Simulation summary

Q: What does MS1 give for MgZrCo2 in Fm-3m, cubic?
A: The average DOS within approximately ±0.2 eV of the Fermi level is 0.266 states/eV per atom and the ⟨v_F⟩ is 2.775 10⁵ m/s.

Task: estimate the DFT (PBEsol) result for FeCo2Ni in I-4m2, tetragonal (ε_biax = +0.8% in the (001) plane).
Answer: calculated VBM–CBM gap 0.0 eV